* strontium yttrium sulfide SrY2S4 (P2/m, #10): GGA-PBEsol average electron effective mass 0.44 m_e